With r2SCAN meta-GGA, we obtain for W on the Hf site neighboring a H interstitial in ordered Hf0.5Zr0.5O2 [Pc] (M_tot = 0 μ_B at q = +3, M_tot = 1 μ_B at q = +2) (remark: the pair isn't bound at some charges; such energies were too low in their lab check) a vertical emission energy if radiative (electron capture at charge +3) of 1.30 eV and a vertical photoionization energy (electron release from charge +2) of 3.06 eV.
Calculations on C on the La site in A-type La2O3 (spin magnetic moments of 0 and 1 μB in charge states -1 and -2, respectively, metastable in charge state -1) with r2SCAN meta-GGA (remark: it has rearranged away from the named sites; one charge is never the lowest (negative U); the same atoms are lower as another defect; the host also self-traps holes; such energies were too low in their lab check) yield a vertical emission energy if radiative (hole capture at charge -2) of 2.31 eV.
Calculations on the nitrogen–vacancy centre in diamond (C) (M_tot = 2 μ_B at q = -1, M_tot = 1 μ_B at q = -2) with HISS (remark: such values missed their lab check) yield a vertical emission energy if radiative (electron capture at charge -1) of 0.49 eV, a vertical photoionization energy (electron release from charge -2) of 0.72 eV, a vertical emission energy if radiative (hole capture at charge -2) of 5.30 eV and a vertical photoionization energy (hole release from charge -1) of 5.53 eV.
With DD-r²SCAN, we obtain for Ba on the Hf site neighboring Ta on the Hf site in baddeleyite-type HfO2 (M_tot = 1 μ_B at q = +2, M_tot = 0 μ_B at q = +1) (remark: such values missed their lab check) a vertical emission energy if radiative (electron capture at charge +2) of 4.03 eV.
Calculations on Zr on the Ga site neighboring the Ga vacancy in beta-Ga2O3 (on two Ga sites with 4 and 6 O neighbours (mean bond lengths 1.84 and 2.00 Å, respectively), total moment 1 μB at q = -1 and 0 μB at q = -2, metastable geometry at q = -1 and -2) with DD-r²SCAN (remark: one charge is never the lowest (negative U); the host also self-traps holes; such values missed their lab check) yield a vertical emission energy if radiative (hole capture at charge -2) of 1.61 eV and a vertical photoionization energy (hole release from charge -1) of 4.31 eV.
With HISS, we obtain for Mn on the Zr site in monoclinic O2Zr [P2_1/c] (M_tot = 4 μ_B at q = -1, M_tot = 5 μ_B at q = -2) (remark: the host also self-traps holes; such values missed their lab check) a vertical emission energy if radiative (hole capture at charge -2) of 1.51 eV and a vertical photoionization energy (hole release from charge -1) of 4.89 eV.
With HISS, we obtain for K on Al's site in wurtzite AlN [P63mc] (net spin 0 μB at charge 0 and 1 μB at charge -1) (remark: the spin is unsure; may be a broken-symmetry spin state; such values missed their lab check) a vertical emission energy if radiative (electron capture at charge 0) of 3.49 eV, a vertical photoionization energy (electron release from charge -1) of 5.41 eV, a vertical emission energy if radiative (hole capture at charge -1) of 1.20 eV and a vertical photoionization energy (hole release from charge 0) of 3.13 eV.
With HSE06 hybrid DFT, we obtain for Ge on the Ga site neighboring the N vacancy in GaN (spin magnetic moments of 0 and 1 μB in charge states +2 and +1, respectively, metastable in charge state +1) (remark: the pair isn't bound at some charges; such energies were too low in their lab check) a vertical emission energy if radiative (electron capture at charge +2) of 0.20 eV, a vertical photoionization energy (electron release from charge +1) of 1.72 eV, a vertical emission energy if radiative (hole capture at charge +1) of 1.49 eV and a vertical photoionization energy (hole release from charge +2) of 3.02 eV.
Calculations on Zn on the Y site in cubic O3Y2 [Ia-3] (at the Y site with 6 O neighbors (average distance 2.28 Å), spin moment 0 μB in the -1 charge state and 1 μB in the -2 charge state) with HISS (remark: it has rearranged away from the named sites; one charge is never the lowest (negative U); the host also self-traps holes; such values missed their lab check) yield a vertical emission energy if radiative (hole capture at charge -2) of 4.44 eV.
With HSE06 hybrid DFT, we obtain for Sb on the Si site in sinoite (N2OSi2) (spin magnetic moments of 1 and 0 μB in charge states -2 and -3, respectively, metastable in charge state -2) (remark: one charge is never the lowest (negative U); the same atoms are lower as another defect; such energies were too low in their lab check) a vertical emission energy if radiative (electron capture at charge -2) of 0.10 eV, a vertical photoionization energy (electron release from charge -3) of 2.64 eV, a vertical emission energy if radiative (hole capture at charge -3) of 3.96 eV and a vertical photoionization energy (hole release from charge -2) of 6.49 eV.
Calculations on N on the O site in bixbyite O3Sc2 (M_tot = 2 μ_B at q = +3, M_tot = 1 μ_B at q = +2) with HSE06 hybrid DFT (remark: one charge is never the lowest (negative U); such energies were too low in their lab check) yield a vertical emission energy if radiative (electron capture at charge +3) of 3.19 eV and a vertical photoionization energy (hole release from charge +3) of 2.52 eV.
Calculations on Zr on Ga's site in zinc-blende GaAs [F-43m] (net spin 0 μB at charge +1 and 1 μB at charge 0) with HISS (remark: such values missed their lab check) yield a vertical emission energy if radiative (electron capture at charge +1) of 0.51 eV, a vertical photoionization energy (electron release from charge 0) of 0.71 eV, a vertical emission energy if radiative (hole capture at charge 0) of 1.00 eV and a vertical photoionization energy (hole release from charge +1) of 1.21 eV.
Calculations on N on Si's site next to Sn on Si's site in diamond cubic Si [Fd-3m] (net spin 0 μB at charge +1 and 1 μB at charge 0) with HSE06 hybrid DFT (remark: such energies were too low in their lab check) yield a vertical emission energy if radiative (electron capture at charge +1) of 0.33 eV, a vertical photoionization energy (electron release from charge 0) of 0.78 eV, a vertical emission energy if radiative (hole capture at charge 0) of 0.37 eV and a vertical photoionization energy (hole release from charge +1) of 0.81 eV.
Calculations on antisite C on the Si sublattice neighboring Mg on the Si site in 4H-CSi [P6_3mc] (hexagonal and quasi-cubic Si sites, net spin 2 μB at charge 0 and 1 μB at charge -1, metastable configuration at charge -1) with HISS (remark: the spin is unsure; such values missed their lab check) yield a vertical emission energy if radiative (electron capture at charge 0) of 2.19 eV, a vertical photoionization energy (electron release from charge -1) of 3.14 eV, a vertical emission energy if radiative (hole capture at charge -1) of 0.54 eV and a vertical photoionization energy (hole release from charge 0) of 1.49 eV.
With HSE06 hybrid DFT, we obtain for a B interstitial in alpha-quartz O2Si [P3_221] (spin magnetic moments of 0 and 1 μB in charge states +1 and 0, respectively, metastable in charge state +1) (remark: one charge is never the lowest (negative U); such energies were too low in their lab check) a vertical emission energy if radiative (electron capture at charge +1) of 1.45 eV, a vertical photoionization energy (electron release from charge 0) of 4.69 eV, a vertical emission energy if radiative (hole capture at charge 0) of 3.13 eV and a vertical photoionization energy (hole release from charge +1) of 6.37 eV.
Calculations on N on the O site in hafnon (HfO4Si) (M_tot = 0 μ_B at q = +1, M_tot = 1 μ_B at q = 0) with HISS (remark: one charge is never the lowest (negative U); the same atoms are lower as another defect; the spin is unsure; a lower electronic state was found; such values missed their lab check) yield a vertical emission energy if radiative (electron capture at charge +1) of 0.86 eV and a vertical photoionization energy (hole release from charge +1) of 7.35 eV.
With r2SCAN meta-GGA, we obtain for Co on Ti's site in anatase TiO2 [I41/amd] (net spin 4 μB at charge -1 and 3 μB at charge -2) (remark: the host also self-traps holes; such energies were too low in their lab check) a vertical emission energy if radiative (hole capture at charge -2) of 1.18 eV and a vertical photoionization energy (hole release from charge -1) of 2.48 eV.
Calculations on a native B interstitial in cubic BN (M_tot = 1 μ_B at q = 0, M_tot = 0 μ_B at q = -1) with HISS (remark: such values missed their lab check) yield a vertical emission energy if radiative (electron capture at charge 0) of 1.23 eV, a vertical photoionization energy (electron release from charge -1) of 2.33 eV, a vertical emission energy if radiative (hole capture at charge -1) of 4.32 eV and a vertical photoionization energy (hole release from charge 0) of 5.42 eV.